Ru2Co3Ni2 in Cm, (010) slab, 8.9 Å film
functional: hybrid DFT (HSE06)
remark: doubtful: it includes the strain energy of another functional's geometry
surface formation energy: 1.92 J/m2

SrWO4 in P2/c, (010) slab, 11.6 Å film
functional: PET-OMat-S (machine-learned potential)
surface formation energy: 0.59 J/m2

CaAgGa4 in C2/m, (110) slab, 5.1 Å film
functional: TM
remark: doubtful: it includes the strain energy of another functional's geometry
surface formation energy: 0.86 J/m2

W6Ag in R-3, (10-10) slab, 10.3 Å film
functional: HISS
remark: doubtful: it includes the strain energy of another functional's geometry
surface formation energy: 3.19 J/m2

VMoTaO6 in P-42_1m, (001) slab, 17.1 Å film
functional: hybrid DFT (HSE06)
remark: doubtful: it includes the strain energy of another functional's geometry
surface formation energy: 2.21 J/m2

Ti3MoSi4 in Cmc2_1, (010) slab, 9.9 Å film
functional: DFT (r2SCAN)
surface formation energy: 2.43 J/m2

PdAu6In2 in C2/m, (001) slab, 8.0 Å film
functional: DFT (r2SCAN)
surface formation energy: 0.95 J/m2

Cr3N2 in R-3c, (0001) slab, 9.4 Å film
functional: DFT (r2SCAN)
surface formation energy: 2.16 J/m2

Ge11C in C2, (100) slab, 8.1 Å film
functional: PET-MAD-S 1.6 (machine-learned potential)
surface formation energy: 0.76 J/m2

Ti3GaN in P4/mbm, (101) slab, 13.5 Å film
functional: hybrid DFT (HSE06)
remark: doubtful: it includes the strain energy of another functional's geometry
surface formation energy: 2.33 J/m2

Ta2NbCN2 in P3m1, (11-20) slab, 5.9 Å film
functional: DFT (r2SCAN)
surface formation energy: 3.06 J/m2

Zr2CoSi in Pmc2_1, (010) slab, 5.3 Å film
functional: DFT (r2SCAN)
surface formation energy: 2.20 J/m2